1. Hg$_{2}$Na$_{2}$PoO$_{6}$ (C2/m, monoclinic): r2SCAN shifted to the HSE06 gap refractive index at long wavelengths 1.99, electronic permittivity 3.97, refractive index at 589 nm 2.07, birefringence at long wavelengths 0.270, birefringence at 589 nm 0.287, Abbe number 15
2. C$_{10}$H$_{6}$Cd$_{2}$Cl$_{4}$CuN$_{4}$O$_{4}$ (C2/c, monoclinic): r2SCAN+rVV10 shifted to the HSE06 gap refractive index at long wavelengths 1.72, electronic permittivity 2.97, refractive index at 589 nm 1.76, birefringence at long wavelengths 0.207, birefringence at 589 nm 0.225, Abbe number 28